Computed values

Cr2S3Se (space group P3m1), neutral Se vacancy, 24-atom cell by rev-vdW-DF2+U (remark: doubtful: the moment doesn't fit the electron count, so bands are partly filled on this k-mesh) -> M_tot per cell 18.29 μ_B, largest atomic spin magnetic moment 3.001 μ_B
Ca3Al2O6 (space group I4/mmm), P substituting for O (next to 1 Al), 1 in 30 by DFT-LDA -> M_tot per cell 1.002 μ_B, largest atomic spin magnetic moment 0.299 μ_B
SrBi2S4 (space group Cmcm), As substituting for S (next to 4 Bi), 12.5% As by LAK -> M_tot per cell 1 μ_B, largest atomic spin magnetic moment 0.401 μ_B
monoclinic SnH2F2 (space group P21), gallium-on-tin substitution (Ga_Sn), substitution level 1/6 by DFT (PBEsol) -> M_tot per cell 1 μ_B
2H-CuAlO2 (space group P63/mmc), Zn substituting for Cu, 1 in 8 by BEEF-vdW -> M_tot per cell 0.938 μ_B, largest atomic spin magnetic moment 0.184 μ_B
tetragonal YScIn2N4 (space group P4mm), mercury-on-indium substitution (Hg_In) (site 1 of 2), substitution level 1/8 by BLYP (remark: doubtful: a missing or small moment may come from starting with too little spin, or none) -> M_tot per cell 0.000 μ_B, largest atomic spin magnetic moment 0.000 μ_B
trigonal Ni2In3 (space group P-3m1), vanadium-on-nickel substitution, substitution level 1/12 by HSE06 hybrid DFT (remark: doubtful) -> M_tot per cell 3.124 μ_B
La2OS2 (space group Ibam), N substituting for O, 1 in 6 by DFT (PBEsol) -> M_tot per cell 0.998 μ_B, largest atomic spin magnetic moment 0.395 μ_B